Formula, Symmetry, Case, Theory, Strain energy [meV atom⁻¹], Average in-plane stress (tensile positive) [GPa]
rhombohedral Pb₃Mg₂Se₅, R3̄m, +2% biaxial (112̄0) strain at constant perpendicular cell length, MACE-MPA-0 (machine-learned potential), 7.204, 2.084
Ga2BPAs2, Imm2, "+3% biaxial strain in the (001) plane, other dimensions held", PET-OMat-S (machine-learned potential), 19.23, 4.944